{"compound": "beta-silicon nitride", "method": "GGA-PBE", "lattice parameter a [angstrom]": 7.660, "lattice parameter c [angstrom]": 2.926, "experiment": "a = 7.595, c = 2.902 Å (β, X-ray diffraction)"}
{"compound": "MnFe₂Co₂Ni₇", "space_group": "P2/m", "method": "r²SCAN", "formation enthalpy [eV atom⁻¹]": -0.13}
{"compound": "NbMoCr2N2", "space_group": "P4mm", "system": "(110) surface, 4.2 Å film", "method": "GGA-PBE", "remark": "doubtful", "surface formation energy [J m⁻²]": 1.84}
{"compound": "CoPt₂Al₂", "space_group": "Imm2", "system": "(010) surface plane, 3.7 Å thick", "method": "PET-OMat-S (machine-learned potential)", "surface formation energy [J m⁻²]": 1.57}
{"compound": "HfSnO₄", "space_group": "P2₁/m", "system": "(001) surface plane, 13.6 Å thick", "method": "LDA", "E_vac − E_VBM [eV]": 6.97}
{"compound": "α-tungsten trioxide", "space_group": "P4/nmm", "system": "neutral interstitial O (Oᵢ), 32-atom supercell", "method": "GGA-PBEsol", "remark": "doubtful", "largest atomic spin magnetic moment [μB]": 1.762}
{"compound": "cerium monotelluride", "system": "(001) slab, ~12 Å thick, outermost Te replaced by P", "method": "GGA-PBEsol", "DOS within ~0.2 eV of E_F [states/eV per atom]": 3.632, "spin polarisation in the vicinity of the Fermi level [%]": 84.76, "largest atomic spin magnetic moment [μB]": 0.968}
{"compound": "AlGaP₂", "space_group": "P4̄m2", "system": "Si at the Al position (SiAl), 1 in every 8 substituted", "method": "r2SCAN+SOC", "remark": "doubtful: it includes the strain energy of another functional's geometry", "substitution energy [eV]": 2.12}
{"compound": "MgZnSe₂", "space_group": "P6₃mc", "system": "(101̄0) surface plane, 7.2 Å thick", "method": "HSE06@PBE", "calculated smallest valence-to-conduction band gap at the same k-point [eV]": 2.795}
{"compound": "Sr₃BPO₃", "space_group": "P6₃/mmc", "system": "S at the P position (SP), doped with 12.5% sulfur", "method": "r²SCAN", "lattice parameter a [angstrom]": 5.265, "lattice parameter c [angstrom]": 12.73, "average distance from the impurity site to the 8 nearest atoms [angstrom]": 3.323, "volume change per atom [%]": 0.004}
{"compound": "RbLuSe2", "space_group": "R-3m", "system": "Sb substituting for Se, 1 in 14", "method": "PBE+D3(BJ)", "total spin moment m_s of the cell [μB]": 1, "largest atomic spin magnetic moment [μB]": 0.473}
{"compound": "Ba₃TiMoO₈", "space_group": "R3m", "method": "GGA-PBEsol", "remark": "doubtful", "mean separation ⟨d⟩ between barium and its 4 closest neighbors [angstrom]": 2.701}